{"formula": "Au2Ga2TeSe3", "sg": "C2", "xc": "PET-OMat-S (machine-learned potential)", "remark": "doubtful: the cell and its end members may not have kept one structure", "energy relative to the composition-weighted average of AuGaTe2 and AuGaSe2 in their I-42d forms [meV per atom]": 4.102}
{"formula": "Au2Ga2Te3Se", "sg": "C2", "xc": "vdW-DF3-opt2", "remark": "doubtful: the cell and its end members may not have kept one structure", "energy relative to the composition-weighted average of AuGaTe2 and AuGaSe2 in their I-42d forms [meV per atom]": 7.357}